Mg2ScZn6 (P6/mmm, no. 191), on the lattice of Mg2TiZn6 | DFT (PBEsol) | N(E) within ~0.2 eV of EF: 0.454 states/eV per atom
La4Au2O (I4/mmm) | DFT (PBEsol) | N(E) within ~0.2 eV of EF: 0.800 states/eV per atom | VRH shear modulus G: 21.85 GPa | Young's modulus (Voigt–Reuss–Hill average): 59.78 GPa | C11: 115.3 GPa | C12: 44.88 GPa | C13: 60.48 GPa
C2Zr3 (R-3c, no. 167) | DFT (r2SCAN) | N(E) within ~0.2 eV of EF: 0.540 states/eV per atom
CMgY3 (Pm-3m, no. 221), on the lattice of MgY3O | DFT-LDA | N(E) within ~0.2 eV of EF: 1.242 states/eV per atom
MgY2 (P4/mmm, no. 123) | MS-B86bl | N(E) within ~0.2 eV of EF: 1.313 states/eV per atom
GaSn (P-6m2, no. 187) | DFT (r2SCAN) | N(E) within ~0.2 eV of EF: 0.473 states/eV per atom | Drude ħω_p (rms average over x, y and z): 10.84 eV | unscreened plasma energy in the basal plane: 10.79 eV | c-axis unscreened plasma energy: 10.95 eV | ⟨ρλ⟩ (orientational average): 6.247 10⁻¹⁶ Ω m² | product of resistivity and electron mean free path in the ab plane: 6.365 10⁻¹⁶ Ω m²
V2AlC MAX phase (P63/mmc), -1.5% biaxial strain in the (10-10) plane | r2SCAN+D3(BJ)-ATM | N(E) within ~0.2 eV of EF: 0.520 states/eV per atom | energy relative to the unstrained structure: 6.831 meV atom⁻¹ | mean in-plane stress σ∥ (positive = tensile): -6.459 GPa
laitakarite (Bi4SSe2) | BEEF-vdW | N(E) within ~0.2 eV of EF: 0.138 states/eV per atom
α-tantalum hemicarbide (P-3m1, no. 164), +1.2% shear strain between [11-20] and [1-100] | LDA (VWN) | N(E) within ~0.2 eV of EF: 0.250 states/eV per atom
La2PdPt (Amm2, no. 38), on the lattice of La2PdCu | DFT (r2SCAN) | N(E) within ~0.2 eV of EF: 0.728 states/eV per atom | average Fermi velocity: 5.232 10⁵ m/s | Drude ħω_p (rms average over x, y and z): 4.950 eV | ⟨ρλ⟩ (orientational average): 12.05 10⁻¹⁶ Ω m²
WInO4 (Cmmm), +2% biaxial strain in the (001) plane | TPSS | N(E) within ~0.2 eV of EF: 0.199 states/eV per atom | energy relative to the unstrained structure: 8.187 meV atom⁻¹ | mean in-plane stress σ∥ (positive = tensile): 5.567 GPa
Cu3PTe4 (P-43m, no. 215) | DFT (PBEsol) | N(E) within ~0.2 eV of EF: 0.403 states/eV per atom | VRH shear modulus G: 18.55 GPa | Young's modulus (Voigt–Reuss–Hill average): 50.68 GPa | C11: 79.93 GPa | C12: 54.33 GPa | C44: 23.80 GPa
Fe2Ge2LaSi4Y (Amm2, no. 38) | hybrid DFT (HSE06) | N(E) within ~0.2 eV of EF: 0.303 states/eV per atom
Ti3TaAl2C2 (P3m1), on the lattice of Ti3TaIn2C2 | DFT (PBEsol) | N(E) within ~0.2 eV of EF: 0.391 states/eV per atom
Mo2BC (Amm2) | DFT (PBEsol) | N(E) within ~0.2 eV of EF: 0.482 states/eV per atom | average Fermi velocity: 6.052 10⁵ m/s | VRH shear modulus G: 137.5 GPa | Young's modulus (Voigt–Reuss–Hill average): 363.9 GPa | Poisson's ratio (Voigt–Reuss–Hill average): 0.323 | vL (polycrystal): 7.640 km s⁻¹ [lab value: Mo2BC (orthorhombic, Cmcm): Young's modulus = 460 GPa]
W2SiGe (Pmmm) | DFT (r2SCAN) | N(E) within ~0.2 eV of EF: 0.621 states/eV per atom | average Fermi velocity: 6.843 10⁵ m/s | Drude ħω_p (rms average over x, y and z): 8.257 eV | ⟨ρλ⟩ (orientational average): 5.970 10⁻¹⁶ Ω m²
NiIn4 (Pm-3m) | rev-vdW-DF2 | N(E) within ~0.2 eV of EF: 0.584 states/eV per atom
OSc3Zr (Pm-3m, no. 221) | OFR2 | N(E) within ~0.2 eV of EF: 1.423 states/eV per atom
CuAl2-type iron digermanide, +2.4% biaxial strain in the (110) plane | HSEsol | N(E) within ~0.2 eV of EF: 0.240 states/eV per atom | spin polarization near the Fermi level: 33.81 % | largest local spin magnetic moment μ_spin: 2.642 μ_B | energy relative to the unstrained structure: 12.59 meV atom⁻¹ | mean in-plane stress σ∥ (positive = tensile): 5.273 GPa [lab value: unstrained FeGe2 (I4/mcm): ordered moment = 1 μB (for Fe, 4.2 K, approximate)]
In3BP4 (R3m), on the lattice of Ga3BP4 | DFT (r2SCAN) | N(E) within ~0.2 eV of EF: 0.024 states/eV per atom
SSc2 (P4/nmm, no. 129), +1.5% biaxial strain in the (100) plane, other dimensions held | DFT (PBEsol) | N(E) within ~0.2 eV of EF: 0.884 states/eV per atom | energy relative to the unstrained structure: 4.695 meV atom⁻¹ | mean in-plane stress σ∥ (positive = tensile): 2.349 GPa
AlZr5 (Cmmm, no. 65), on the lattice of Zr5In | LDA (VWN) (remark: doubtful: the average over energy may be far from the value at the Fermi level itself, and can even change the other way) | N(E) within ~0.2 eV of EF: 1.200 states/eV per atom
B19 MoIr (Pmma) | DFT-LDA | N(E) within ~0.2 eV of EF: 0.666 states/eV per atom | average Fermi velocity: 5.530 10⁵ m/s
SrYCd4 (I-4m2) | hybrid DFT (HSE06) | N(E) within ~0.2 eV of EF: 0.638 states/eV per atom | C11: 34.59 GPa | C12: 50.06 GPa | C13: 31.96 GPa | C33: 79.99 GPa | C44: 5.47 GPa
Ti2VSi3 (Amm2), at 8 GPa | hybrid DFT (HSE06) | N(E) within ~0.2 eV of EF: 0.309 states/eV per atom
AgCu2InS4 (I-42m), on the lattice of AgCu2GaS4 | PBEsol+D3(BJ) | N(E) within ~0.2 eV of EF: 0.561 states/eV per atom
TaRuSi (Cmcm) | DFT (r2SCAN) | N(E) within ~0.2 eV of EF: 0.561 states/eV per atom | Drude ħω_p (rms average over x, y and z): 4.557 eV | ⟨ρλ⟩ (orientational average): 11.41 10⁻¹⁶ Ω m²
BaHfSb2 (R-3m, no. 166) | AM05 | N(E) within ~0.2 eV of EF: 0.236 states/eV per atom | average Fermi velocity: 5.703 10⁵ m/s
Ni3Rh2 (I4/mmm, no. 139) | hybrid DFT (HSE06) (remark: doubtful: the cell isn't fully relaxed) | N(E) within ~0.2 eV of EF: 0.471 states/eV per atom | spin polarization near the Fermi level: -47.06 % | largest local spin magnetic moment μ_spin: 1.211 μ_B
AlFe2Zr2 (Immm, no. 71), -1.5% uniaxial strain along [100] | DFT (r2SCAN) | N(E) within ~0.2 eV of EF: 0.655 states/eV per atom | energy relative to the unstrained structure: 1.428 meV atom⁻¹ | σ_uniaxial (tensile > 0): -1.859 GPa
CdMgPd3Si (R3m, no. 160), -0.8% uniaxial strain along [1-100] | DFT-LDA | N(E) within ~0.2 eV of EF: 0.215 states/eV per atom
FeHf2Mn3 (R-3m, no. 166), -1% uniaxial strain along [0001] | vdW-DF-cx | N(E) within ~0.2 eV of EF: 0.978 states/eV per atom | spin polarization near the Fermi level: 8.59 % | largest local spin magnetic moment μ_spin: 1.389 μ_B